Simulation summary

Q: What does r²SCAN+rVV10 give for amorphous silicon boron oxynitride (Si0.71B0.29O1.237N0.412) (remark: a learned potential made the glass)?
A: The density is 2.304 g/cm³, the Young's modulus is 85.4 GPa, the mean coordination of the cations is 3.67, the mean bond length is 1.599 Å and the formation energy is -2.30 eV/atom.

Q: What does r²SCAN+rVV10 give for amorphous Zr80Mg12Sr8 oxynitride with 17% N (remark: a learned potential made the glass)?
A: The density is 5.176 g/cm³, the Young's modulus is 125 GPa, the mean coordination of the cations is 6.13, the mean bond length is 2.176 Å and the formation energy is -3.20 eV/atom.

Task: estimate the r²SCAN+rVV10 result for a-Se0.67Sb0.18Ge0.15 (remark: a learned potential made the glass).
Answer: density 4.629 g/cm³, Young's modulus 16.2 GPa, mean coordination 2.54, mean bond length 2.492 Å and formation energy -0.170 eV/atom

Q: What does r²SCAN+rVV10 give for amorphous Zn70In22Ge8 oxide (remark: a learned potential made the glass)?
A: The density is 5.821 g/cm³, the Young's modulus is 93.7 GPa, the mean coordination of the cations is 4.50, the mean bond length is 2.017 Å and the formation energy is -1.62 eV/atom.

Task: estimate the r²SCAN+rVV10 result for a-Sn0.37In0.31Si0.23Hf0.09O1.85 (remark: a learned potential made the glass).
Answer: density 6.021 g/cm³, Young's modulus 112 GPa, mean coordination of the cations 5.44, mean bond length 2.028 Å and formation energy -2.21 eV/atom

Task: estimate the r²SCAN+rVV10 result for amorphous Bi55Te45 oxide (remark: a learned potential made the glass).
Answer: density 7.256 g/cm³, Young's modulus 45.6 GPa, mean coordination of the cations 4.95, mean bond length 2.205 Å and formation energy -1.24 eV/atom

Task: estimate the r²SCAN+rVV10 result for a-Te0.41Ga0.27Ge0.16Se0.16 (remark: a learned potential made the glass).
Answer: density 5.153 g/cm³, Young's modulus 28.7 GPa, mean coordination 3.12, mean bond length 2.619 Å and formation energy -0.251 eV/atom

Q: What does r²SCAN+rVV10 give for amorphous La50Al37Ga13 oxide (remark: a learned potential made the glass)?
A: The density is 5.095 g/cm³, the Young's modulus is 80.7 GPa, the mean coordination of the cations is 5.46, the mean bond length is 2.229 Å and the formation energy is -3.34 eV/atom.

Q: What does r²SCAN+rVV10 give for a-Zr0.72Ta0.21Lu0.07O2.07 (remark: a learned potential made the glass)?
A: The density is 6.330 g/cm³, the Young's modulus is 126 GPa, the mean coordination of the cations is 6.37, the mean bond length is 2.114 Å and the formation energy is -3.52 eV/atom.

Task: estimate the r²SCAN+rVV10 result for amorphous Si23As10Se67 (remark: a learned potential made the glass).
Answer: density 3.612 g/cm³, Young's modulus 12.4 GPa, mean coordination 2.56, mean bond length 2.326 Å and formation energy -0.288 eV/atom

Q: What does r²SCAN+rVV10 give for a-S0.66Si0.17Se0.17 (remark: a learned potential made the glass)?
A: The density is 2.281 g/cm³, the Young's modulus is 10.3 GPa, the mean coordination is 2.34, the mean bond length is 2.148 Å and the formation energy is -0.261 eV/atom.

Task: estimate the r²SCAN+rVV10 result for amorphous Hf82Ti18 oxide (remark: a learned potential made the glass).
Answer: density 8.508 g/cm³, Young's modulus 139 GPa, mean coordination of the cations 6.23, mean bond length 2.073 Å and formation energy -3.66 eV/atom